Task: estimate the r²SCAN+rVV10 result for atomic N adsorbed on Si(111), with one Cl on each top Si atom (coverage 0.87 per nm²) (remark: a bond of the surface opens; some Bader basins are ill defined).
Answer: Q$_{Bader}$(adsorbate), net -2.40 e

Task: estimate the r²SCAN+rVV10 result for HfCl4 adsorbed on bare Cu(111) (coverage 1.14 per nm², intact).
Answer: Q$_{Bader}$(adsorbate), net -0.30 e and work function shift upon adsorption 0.30 eV

Task: estimate the rev-vdW-DF2 result for SiN on the Al-terminated (110) surface of Al$_{3}$Ti.
Answer: adsorbate net charge from Bader charge analysis -2.29 e, adsorption-induced work function change at a coverage of one adsorbate per 1.4 nm² 0.11 eV and highest harmonic vibrational frequency of the adsorbate 723 cm-1

Q: What does rev-vdW-DF2 give for the CH$_{3}$CHC adsorbate on Ru(0001)?
A: The adsorbate net charge from Bader charge analysis is -0.50 e, the adsorption-induced work function change at a coverage of one adsorbate per 1.02 nm² is -0.41 eV and the highest harmonic vibrational frequency of the adsorbate is 3001 cm-1.

Task: estimate the rev-vdW-DF2 result for SiF$_{2}$CH$_{3}$ adsorbed on NiSi(111) exposing both Ni and Si atoms.
Answer: adsorbate net charge from Bader charge analysis -0.04 e, adsorption-induced work function change at a coverage of one adsorbate per 1.16 nm² 0.12 eV and highest harmonic vibrational frequency of the adsorbate 3022 cm-1

Q: What does r²SCAN+rVV10 give for MeSO3H adsorbed on TiN(111), with a full layer of NH in the places of the next N (coverage 1.08 per nm², intact) (remark: an idealized termination; at best metastable, as a reacted form is lower in r2SCAN+rVV10)?
A: The Q$_{Bader}$(adsorbate), net is -0.08 e and the work function shift upon adsorption is 1.31 eV.

Q: What does rev-vdW-DF2 give for CH2C(C)NCHC adsorbed on Ni(111)?
A: The adsorbate net charge from Bader charge analysis is -1.01 e, the adsorption-induced work function change at a coverage of one adsorbate per 0.85 nm² is -0.35 eV and the highest harmonic vibrational frequency of the adsorbate is 3004 cm-1.

Q: What does r²SCAN+rVV10 give for BuOH adsorbed on bare monoclinic WO3(001) (coverage 0.92 per nm², intact)?
A: The Q$_{Bader}$(adsorbate), net is 0.08 e and the vacuum level shift ΔE$_{vac}$ due to adsorption is -0.74 eV.

Q: What does rev-vdW-DF2 give for the BO adsorbate on Rh(111)?
A: The adsorbate net charge from Bader charge analysis is -0.15 e, the adsorption-induced work function change at a coverage of one adsorbate per 1.01 nm² is 0.83 eV and the highest harmonic vibrational frequency of the adsorbate is 1654 cm-1.

Q: What does r²SCAN+rVV10 give for ethanol on the clean Pd(111) surface (coverage 0.95 per nm², intact)?
A: The Q$_{Bader}$(adsorbate), net is 0.05 e and the work function shift upon adsorption is -0.75 eV.

Q: What does r²SCAN+rVV10 give for SiMe2(NMe2)2 adsorbed on AlN(0001), with NH2 on three in four of the top Al atoms and NH3 on the rest (coverage 1.00 per nm², intact) (remark: the slab has an unscreened polarization field)?
A: The Q$_{Bader}$(adsorbate), net is 0.00 e and the vacuum level shift ΔE$_{vac}$ due to adsorption is -0.20 eV.

Q: What does r²SCAN+rVV10 give for amorphous HfO$_{2}$ bearing 6.7 OH per nm², with adsorbed C$_{2}$H$_{2}$ (coverage 0.84 per nm², intact) (remark: one small patch, and a learned potential made the glass; some Bader basins are ill defined)?
A: The Q$_{Bader}$(adsorbate), net is 0.01 e.

Q: What does rev-vdW-DF2 give for the MoHO$_{2}$F adsorbate on Mo(110)?
A: The adsorbate net charge from Bader charge analysis is -2.07 e, the adsorption-induced work function change at a coverage of one adsorbate per 1.12 nm² is 0.41 eV and the highest harmonic vibrational frequency of the adsorbate is 1132 cm-1.

Q: What does rev-vdW-DF2 give for Ni(cyclo[CCHCHCHCH])(CH2CHCH2) adsorbed on Ni-terminated δ-Ni2Si(100) (axes b < a < c)?
A: The adsorbate net charge from Bader charge analysis is -0.67 e, the adsorption-induced work function change at a coverage of one adsorbate per 1.05 nm² is -0.75 eV and the highest harmonic vibrational frequency of the adsorbate is 3103 cm-1.

Q: What does rev-vdW-DF2 give for COOH on the Si-terminated (111) surface of NiSi$_{2}$?
A: The adsorbate net charge from Bader charge analysis is -0.69 e, the adsorption-induced work function change at a coverage of one adsorbate per 1.15 nm² is -0.10 eV and the highest harmonic vibrational frequency of the adsorbate is 3520 cm-1.

Q: What does r²SCAN+rVV10 give for Si(OH)(OtBu)3 adsorbed on hydroxylated α-Al2O3(0001), with 15.3 bridging OH per nm² (coverage 0.73 per nm², intact)?
A: The Q$_{Bader}$(adsorbate), net is -0.04 e and the vacuum level shift ΔE$_{vac}$ due to adsorption is 0.11 eV.